* an O vacancy with added 2 H near the interface of amorphous HfO2 on amorphous InGa3Zn2O8, 1.4 Å into the amorphous InGa3Zn2O8 from interface 1: r²SCAN (remark: one site in one model; includes a wider rearrangement of the stack; a lower structure may be missing; the passivant doesn't stay bonded at the defect; not checked against measurements) passivation reaction energy at the midgap Fermi level of amorphous InGa3Zn2O8, chemical potential set by H2 molecules (negative if exothermic) -4.14 eV
* Sn on In's site with added H near the interface of amorphous Al2O3 on amorphous In3GaZn2O8, 0.0 Å into the amorphous Al2O3 from interface 1: HSE06 (remark: one site in one model; not checked against measurements) passivation reaction energy at the midgap Fermi level of amorphous In3GaZn2O8, chemical potential set by H2 molecules (negative if exothermic) -1.76 eV
* substitutional magnesium on the indium site with additional hydrogen in the vicinity of the amorphous Al2O3/bixbyite In2O3(001) interface, 3.8 Å away from interface 1, within the bixbyite In2O3: HISS (remark: one site in one model; not checked against measurements) energy of the passivation reaction (products minus reactants), with the atomic chemical potential set by H2 molecules and EF at the centre of the gap of bixbyite In2O3 -2.26 eV
* Zn vacancy with added H near the interface of amorphous HfO2 on amorphous InGaZn4O7, z = 2.2 Å into amorphous InGaZn4O7, with z = 0 at interface 1: HISS (remark: one site in one model; the defect moves or rebonds away from this site; includes a wider rearrangement of the stack; the passivant doesn't stay bonded at the defect; not checked against measurements) passivation reaction energy at the midgap Fermi level of amorphous InGaZn4O7, chemical potential set by H2 molecules (negative if exothermic) -2.14 eV
* C replacing O, with added H, close to the interface of the a-SiO2/a-InGaZnO4 heterostructure, model no. 2, z = 1.7 Å into amorphous SiO2, with z = 0 at interface 1: r²SCAN (remark: one site in one model; not checked against measurements) passivation reaction energy at the midgap Fermi level of amorphous InGaZnO4, chemical potential set by H2 molecules (negative if exothermic) -1.51 eV
* substitutional Sn on an Zn site with added H near the amorphous Al2O3/amorphous InGaZn4O7 interface, z = 2.3 Å into amorphous InGaZn4O7, with z = 0 at interface 1: HSE06 (remark: one site in one model; not checked against measurements) passivation reaction energy at the midgap Fermi level of amorphous InGaZn4O7, chemical potential set by H2 molecules (negative if exothermic) -1.19 eV
* a Se vacancy with added H near the interface of amorphous HfO2 on monolayer WSe2, 1.6 Å into the monolayer WSe2 from interface 1: HISS (remark: one site in one model; not checked against measurements) passivation reaction energy (negative if exothermic) exchanging atoms with H2 molecules (Fermi level at mid-gap of monolayer WSe2) -0.41 eV
* substitutional Mg on an Ga site with added H near the amorphous Al2O3/amorphous InGa3Zn2O8 interface, z = 2.3 Å into amorphous InGa3Zn2O8, with z = 0 at interface 1: HISS (remark: one site in one model; not checked against measurements) passivation reaction energy at the midgap Fermi level of amorphous InGa3Zn2O8, chemical potential set by H2 molecules (negative if exothermic) -2.48 eV
* N on C's site with added H near the interface of SiO2 on 4H-SiC(11-20), 2.4 Å into the 4H-SiC from interface 1: HSE06 (remark: one site in one model; the passivant doesn't stay bonded at the defect; not checked against measurements) passivation reaction energy referenced to H2 molecules, with the Fermi level at midgap of 4H-SiC (negative = exothermic) -0.68 eV
* N dangling bond (backed by three Ga) with added H near the interface of Al2SiO5 on GaN(0001), 1.2 Å from the Al2SiO5/N-face GaN(000-1) interface (interface 2), on the GaN side: HSE06 (remark: one site in one model; a lower structure may be missing; not checked against measurements) passivation reaction energy relative to H2 molecules, with the Fermi level at GaN midgap (negative if exothermic) -2.37 eV
* a Si dangling bond (backed by three O) with added H near the interface of SiO2 on Si(111), 4.8 Å into the amorphous SiO2 from interface 2: r²SCAN (remark: one site in one model; a lower structure may be missing; the same calculation in HSE06 missed its lab check) E(products) − E(reactants) for passivation by atom exchange with molecular H2, with εF at silicon midgap -1.95 eV
* substitutional Si on an Ga site with added H near the amorphous HfO2/amorphous InGaZnO4 interface, z = 2.8 Å into amorphous InGaZnO4, with z = 0 at interface 1: HSE06 (remark: one site in one model; includes a wider rearrangement of the stack; not checked against measurements) passivation reaction energy at the midgap Fermi level of amorphous InGaZnO4, chemical potential set by H2 molecules (negative if exothermic) -2.01 eV
* H-decorated O vacancy close to the interface of Al2O3 on Si(001), 0.2 Å into the amorphous Al2O3 from interface 1, the upper (001) face of Si against Al2O3: r²SCAN (remark: one site in one model; not checked against measurements) E(products) − E(reactants) for passivation by atom exchange with molecular H2, with εF at silicon midgap 0.47 eV
* trivalent silicon defect (bonded to two Si and one O) capped with H near the (001) Si/HfO2 interface, depth 0.5 Å in the Si, upper (001) face against HfO2, interface 1: HISS (remark: one site in one model; a lower structure may be missing; the same calculation in HSE06 missed its lab check) E(products) − E(reactants) for passivation by atom exchange with molecular H2, with εF at silicon midgap -1.41 eV
* V_In–H complex near the a-HfO2/a-In3GaZn2O8 interface, z = 3.2 Å into amorphous In3GaZn2O8, with z = 0 at interface 1: HSE06 (remark: one site in one model; not checked against measurements) passivation reaction energy at the midgap Fermi level of amorphous In3GaZn2O8, chemical potential set by H2 molecules (negative if exothermic) -2.37 eV
* V_O with 2 added H near the a-HfO2/a-In2O3 interface, z = 2.0 Å into amorphous HfO2, with z = 0 at interface 1: HISS (remark: one site in one model; a lower structure may be missing; the passivant doesn't stay bonded at the defect; not checked against measurements) passivation reaction energy at the midgap Fermi level of amorphous In2O3, chemical potential set by H2 molecules (negative if exothermic) -4.97 eV
* N dangling bond (backed by two Ga and one Al) with added H near the interface of SiO2 on the polar faces of Al0.25Ga0.75N, 1.1 Å from the SiO2/N-face Al0.25Ga0.75N(000-1) interface (interface 2), on the Al0.25Ga0.75N side: HISS (remark: one site in one model; a lower structure may be missing; not checked against measurements) passivation reaction energy relative to H2 molecules, with the Fermi level at Al0.25Ga0.75N midgap (negative if exothermic) -2.63 eV
* As dangling bond (backed by two Ga) with added H near the interface of Al2O3 on As-terminated GaAs(001), 0.7 Å deep in GaAs, interface 1, top As-terminated GaAs(001)/Al2O3 interface: HSE06 (remark: one site in one model; a lower structure may be missing; not checked against measurements) passivation reaction energy relative to H2 molecules, with the Fermi level at GaAs midgap (negative if exothermic) -0.15 eV
* an N dangling bond (backed by three Ga) with added H near the interface of SiO2 on the polar faces of GaN, 1.1 Å into the GaN from interface 2, the N face, (000-1), of GaN against SiO2: HISS (remark: one site in one model; a lower structure may be missing; not checked against measurements) passivation reaction energy relative to H2 molecules, with the Fermi level at GaN midgap (negative if exothermic) -2.46 eV
* Ge dangling bond (backed by two Si and one Ge) with added H near the interface of SiO2 on relaxed Si0.75Ge0.25(001), 0.9 angstroms inside the Si0.75Ge0.25 from interface 1: HISS (remark: one site in one model; a lower structure may be missing; the same calculation in HSE06 missed its lab check) passivation reaction energy relative to H2 molecules, with the Fermi level at Si0.75Ge0.25 midgap (negative if exothermic) -1.08 eV
* As dangling bond (backed by one Al, one Ga and one In) with added H near the interface of Al2O3 on As-terminated In0.5Ga0.5As(001), 1.1 Å deep in In0.5Ga0.5As, interface 1, top As-terminated In0.5Ga0.5As(001)/Al2O3 interface: r²SCAN (remark: one site in one model; a lower structure may be missing; not checked against measurements) passivation reaction energy relative to H2 molecules, with the Fermi level at In0.5Ga0.5As midgap (negative if exothermic) -0.31 eV
* a Si dangling bond (backed by three N) with added H near the interface of SiO2 on Si3N4 (model 2), 2.4 Å into the amorphous Si3N4 from interface 2: HISS (remark: one site in one model; a lower structure may be missing; not checked against measurements) passivation reaction energy at the midgap Fermi level of amorphous Si3N4, chemical potential set by H2 molecules (negative if exothermic) -1.88 eV
* substitutional Al on an Ga site with added H near the amorphous Al2O3/amorphous InGaZnO4 interface, z = 6.3 Å into amorphous InGaZnO4, with z = 0 at interface 1: HISS (remark: one site in one model; includes a wider rearrangement of the stack; not checked against measurements) passivation reaction energy at the midgap Fermi level of amorphous InGaZnO4, chemical potential set by H2 molecules (negative if exothermic) -2.34 eV